First-principles data

Calculations on O4 Se1 Zn1 [F$\bar{4}$3m] with r2SCAN yield a cell volume per atom of 22.6 A^3/atom.
Calculations on a (110) slab of L12 Ni$_{3}$Pt [Pm$\bar{3}$m] with r2SCAN yield a surface energy γ of 2.26 J/m².
Calculations on Co6 Fe1 Mn5 [Cmmm] with r2SCAN yield a magnetic moment per atom of 2.26 μB/atom.
Calculations on C3 Nb1 Ti5 [C2/m] with r2SCAN yield a cell volume per atom of 13.3 A^3/atom.